calcite-type scandium borate
functional: PBEsol
remark: doubtful: it includes the strain energy of another functional's geometry
formation energy: -3.11 eV per atom

cubic Al₄PN₃ (No. 215)
functional: PET-MAD-S 1.6 (machine-learned potential)
formation energy: -1.13 eV per atom

rhombohedral ScAgCaN₂ (No. 160)
functional: PET-MAD-S 1.6 (machine-learned potential)
formation energy: -0.68 eV per atom

tetragonal MgNaCsSe₂ (No. 115)
functional: PBEsol
formation energy: -0.80 eV per atom

trigonal gallia (Ga₂O₃) (No. 164)
functional: SevenNet-l3i5+D3(BJ) (machine-learned potential)
remark: doubtful: it relaxed to a cell whose proportions differ from the given one's by over 8%
formation energy: -1.77 eV per atom
measured: Ga2O3 (C2/m): formation enthalpy -2.257 eV/atom (298.15 K)

hexagonal PdCo (No. 187)
functional: r2SCAN
remark: doubtful: it includes the strain energy of another functional's geometry
formation energy: 0.09 eV per atom

rhombohedral ordered VS₁.₇₅Se₀.₂₅ (No. 160)
functional: LDA
remark: doubtful: it includes the strain energy of another functional's geometry
formation energy: -0.91 eV per atom

cubic TaZrBaNaO₆ (No. 216)
functional: optB88-vdW
formation energy: -3.33 eV per atom